Calculated properties

Al2 O5 Si1 (Cmcm) | DFT-HSE06 | average electron effective mass: 0.41 m_e
Cd1 Ga4 P4 Se1 (R3m) | DFT-r2SCAN | average electron effective mass: 0.14 m_e
ZrS2 (P63mc), -1% biaxial strain in the (0001) plane | HSE06+D3 (remark: doubtful: differences from other cells or methods may come from unequal k-meshes, smearings or other settings) | average electron effective mass: 0.68 m_e
Ag4 Ge1 S6 Si1 (Cm), at 8 GPa | PBEsol+D3(BJ) (remark: doubtful) | average electron effective mass: 0.30 m_e
Si6H22N2O6P2 (P21/c) | TASK (remark: doubtful) | average electron effective mass: 2.58 m_e
GeSe2 (I-42d), +2.4% biaxial strain in the (001) plane | rVV10 (remark: doubtful: it relaxed to a cell whose proportions differ from the given one's by over 8%) | average electron effective mass: 0.54 m_e
barium hexafluoronickelate(IV) (R3̄m), (0001) in-plane biaxial strain of +1.5% | DFT-r2SCAN (remark: doubtful) | average electron effective mass: 2.26 m_e
tin disulfide, isolated sheet, isotropic in-plane strain of +1.2% | DFT-r2SCAN | average electron effective mass: 0.38 m_e
potassium fluoroselenite (P2₁/m) | SOGGA11 (remark: doubtful) | average electron effective mass: 1.20 m_e
Al1 As3 Ga3 P1 (P3m1), (101̄0) in-plane biaxial strain of +1% | DFT-r2SCAN | average electron effective mass: 0.12 m_e
C₈H₁₈N₄O₆ (P2₁/c) | N12 | average electron effective mass: 5.52 m_e
AlGaTe2 (Cm), +1.5% biaxial strain in the (001) plane | r2SCAN+D3(BJ) (remark: doubtful) | average electron effective mass: 0.28 m_e
Cs1 I3 Li2 (P4̄m2) | MN12-SX | average electron effective mass: 0.37 m_e
C₅H₅BrClN (Pca2₁), at 1 GPa | DFT (LDA) | average electron effective mass: 2.85 m_e
C8 Si5 Ti3 (P3m1), at the lattice parameters of Zr₃Si₅C₈ | DFT-r2SCAN | average electron effective mass: 1.28 m_e
In1 O3 Sc1 (P2/m) | DFT-r2SCAN | average electron effective mass: 0.56 m_e
TiSi2O6 (C2) | DFT-r2SCAN (remark: doubtful) | average electron effective mass: 6.43 m_e
tetragonal platinum(II) sulfide, (001) in-plane biaxial strain of +0.75% | DFT-r2SCAN | average electron effective mass: 1.05 m_e
Mn3 O6 W1 (R3̄) | TASK (remark: not the ground state) | average electron effective mass: 1.20 m_e
krypton (P6₃/mmc) | HSE06+D3 | average electron effective mass: 0.53 m_e; vs observed: Kr (solid, Fm-3m): electron mass = 0.5 m_e (from Wannier series of methyl iodide impurity, impurity absorption spectra)
C₂₄H₁₆S₂ (P2₁/c), at 1.5 GPa | r2SCAN+D3(BJ) | average electron effective mass: 1.99 m_e
CdPb5S2Se4 (P1), on the lattice of CdHg5S2Se4 | DFT (LDA) (remark: doubtful) | average electron effective mass: 0.33 m_e
CH₃F₂NOS (P1̄), at 2 GPa | r2SCAN+D4 | average electron effective mass: 1.09 m_e
potassium hexafluoroantimonate (R3̄) | BLYP+U | average electron effective mass: 0.95 m_e
Al6 As1 P3 Sb2 (P3m1) | DFT-HSE06 | average electron effective mass: 0.35 m_e
Bi4 Sb2 Se3 (P3̄m1) | r2SCAN+D3(BJ) | average electron effective mass: 0.09 m_e
Cl1 Cs1 Ge1 O6 (P312), uniaxial [112̄0] strain of -0.8% | DFT-r2SCAN | average electron effective mass: 0.76 m_e
SnSi3S8 (C2) | N12 | average electron effective mass: 0.68 m_e
copper metavanadate (P1̄), uniaxial [001] strain of -2% | HISS | average electron effective mass: 2.35 m_e
CH₇N₇O₄ (Pc), (001) in-plane biaxial strain of -1% | r2SCAN+D4 (remark: doubtful) | average electron effective mass: 6.38 m_e
Cd3 Mg3 S4 Se2 (P3m1), +3% (0001) biaxial strain, out-of-plane dimension fixed | PBEsol+D3 | average electron effective mass: 0.16 m_e
CO2 (Pa-3), at 8 GPa | rVV10 | average electron effective mass: 1.06 m_e